First-principles data

CoMnTi2 (space group Fm-3m, No. 225), neutral Ti antisite on the Mn site, supercell size: 32 atoms / DFT (PBEsol) / mean outward shift of the defect site's first shell of neighbours 0.057 Å / largest shift of a host atom 0.057 Å
BGaSb2 (space group P-4m2, No. 115), neutral Sb antisite on the Ga site, supercell size: 64 atoms / DFT (PBE) / mean outward shift of the defect site's first shell of neighbours 0.228 Å / largest shift of a host atom 0.229 Å
S6SnTa3 (space group P63/mcm, No. 193), neutral missing Sn atom, supercell size: 40 atoms / DFT-LDA / mean outward shift of the defect site's first shell of neighbours -0.141 Å / largest shift of a host atom 0.198 Å
Sb4SSe3Te2 (space group P1), neutral Sb vacancy (site 3 of 4), 30-atom cell / rev-vdW-DF2 / mean outward shift of the defect site's first shell of neighbours 0.084 Å / largest shift of a host atom 0.197 Å
AsBrCrLi (space group P3m1, No. 156), neutral Cr antisite on the Li site, supercell size: 36 atoms / DFT (PBE) / mean outward shift of the defect site's first shell of neighbours -0.002 Å / largest shift of a host atom 0.132 Å
Sb4SeS5 (space group P1), neutral S vacancy (site 2 of 5), 30-atom cell / PBE+D3(BJ) / mean outward shift of the defect site's first shell of neighbours -0.114 Å / largest shift of a host atom 0.285 Å
zinc-blende AsGa (space group F-43m, No. 216), neutral missing As atom, supercell size: 32 atoms / DFT (PBEsol) / mean outward shift of the defect site's first shell of neighbours -0.267 Å / largest shift of a host atom 0.267 Å
Mg3TeO6 (space group R-3), neutral Te-on-Mg antisite, 40-atom cell / DFT (PBEsol) / mean outward shift of the defect site's first shell of neighbours 0.215 Å / largest shift of a host atom 0.437 Å
Al2C2Ta3Ti (space group P3m1, No. 156), neutral missing Ti atom, supercell size: 32 atoms / r2SCAN meta-GGA / mean outward shift of the defect site's first shell of neighbours 0.072 Å / largest shift of a host atom 0.073 Å
InN4Y3 (space group R-3m, No. 166), neutral missing In atom, +1.2% biaxial strain in the (0001) plane (cubic {111}), 32-atom supercell / DFT (PBE) / mean outward shift of the defect site's first shell of neighbours 0.129 Å / largest shift of a host atom 0.130 Å
Ba4O12SnZr3 (space group P4/mmm, No. 123), neutral missing Zr atom (site 1 of 2), supercell size: 40 atoms / r2SCAN meta-GGA / mean outward shift of the defect site's first shell of neighbours 0.086 Å / largest shift of a host atom 0.158 Å
Sn2S3Se (space group Cm), neutral S-on-Se antisite (site 2 of 2), 24-atom cell / r2SCAN+D3(BJ) / mean outward shift of the defect site's first shell of neighbours -0.021 Å / largest shift of a host atom 0.027 Å
TaMoTe4 (space group P-6m2), neutral Ta-on-Mo antisite, 24-atom cell / rev-vdW-DF2 / mean outward shift of the defect site's first shell of neighbours 0.034 Å / largest shift of a host atom 0.034 Å
InMnO3 (space group P63/mmc), neutral O vacancy (4-fold site), 30-atom cell / DFT (PBEsol) (remark: not the ground state) / mean outward shift of the defect site's first shell of neighbours -0.061 Å / largest shift of a host atom 0.088 Å
zinc-blende GeSi, neutral missing Si atom, supercell size: 32 atoms / DFT (PBE) / mean outward shift of the defect site's first shell of neighbours -0.119 Å / largest shift of a host atom 0.119 Å
InN3Sc2 (space group Immm, No. 71), neutral Sc antisite on the In site, +2.4% biaxial strain in the (001) plane (cubic {110}), 30-atom supercell / DFT (PBEsol) / mean outward shift of the defect site's first shell of neighbours -0.062 Å / largest shift of a host atom 0.096 Å